Q: What does rev-vdW-DF2 give for the barrier-top configuration for N diffusion into stepped Mo(321) (adsorbed nitrogen at 10.8 atoms per nm² (6 per cell), only the most loosely bound atom going subsurface, between its most favorable sites on the surface and at most 2.15 Å below it) (remark: a whole plane shifted sideways, so it may depend on the slab's size)?
A: The height of N above the clean surface's top atoms is -1.92 Å, the distance from N to the nearest Mo is 1.95 Å, the distance from N to the nearest other N of the layer is 3.61 Å and the Bader charge of N is -1.31 e.